Calculated properties

AlBa2O3Br (P4/nmm) was studied in PBEsol+D3(BJ) (remark: doubtful: it includes the strain energy of another functional's geometry), where its heat of formation equals -3.01 eV atom⁻¹.
Within SevenNet-0 (machine-learned potential), Zn4Te3O (P-43m) is found to have a heat of formation of -0.56 eV atom⁻¹.
Within PBEsol+D3(BJ), HInS2 (R3m) is found to have a heat of formation of -0.60 eV atom⁻¹.
Within rVV10, Ca3NbN3 (Cmcm) (remark: doubtful: it includes the strain energy of another functional's geometry) is found to have a heat of formation of -1.18 eV atom⁻¹.
GaZnPdSr (R3m) was studied in GGA-PBEsol, where its heat of formation equals -0.51 eV atom⁻¹.
vacancy-ordered double perovskite ZrCs2Br6 (Fm-3m) was studied in rev-vdW-DF2, where its heat of formation equals -2.04 eV atom⁻¹. Experimentally, it has a formation enthalpy of -1.917 eV/atom (298 K).
Within r²SCAN, L21 Cu2MnSb is found to have a heat of formation of 0.15 eV atom⁻¹.
Within r²SCAN, WSe4 (P4/mcc) is found to have a heat of formation of -0.16 eV atom⁻¹.